LiAgO2 (space group No. 12) by DFT-PBEsol => density 5.67 g/cm³
LiAgF3 (space group No. 9) by r2SCAN+rVV10 => net magnetic moment 0.00 μB per atom
Ca3Ni13B2 (space group No. 191) by DFT-PBE => calculated band gap 0.00 eV
GdAu2 (space group Cmcm) by DFT-r2SCAN => bulk modulus 102 GPa